GaIn2N6Sc3 [P3m1] was studied in r²SCAN (remark: without LO-TO splitting), where its ω_max(Γ) equals 682 1/cm.

lutetium sulfide (Lu2S3) [R-3] was studied in HSE06, where its average volume per atom equals 25 Å³/atom.